First-principles data

Crystal  Case  Method  Remark  ΔE per added molecule (3.92 → 4.58 molecules/nm², ΔE < 0 favorable) [eV]  ΔE per added molecule (4.58 → 5.49 molecules/nm², ΔE < 0 favorable) [eV]
bare Au(111) surface  ordered monolayer of the carboxylic acid C12H24O3 (R-COOH → RCOO* + ½ H2, R = 11-hydroxyundecyl)  optB88-vdW on rev-vdW-DF2 geometries  not checked against measurements; without the herringbone reconstruction; a small difference, which magnifies errors  -1.0  -1.9